First-principles data

According to MS2, InGa2AlP4 (space group R3m) (on the lattice of InGa2AlAs4) has a computed E$_g$ of 0.96 eV.
According to HSE06, Cu4 Mo1 (space group I4/mmm) has a computed E$_g$ of 0.00 eV.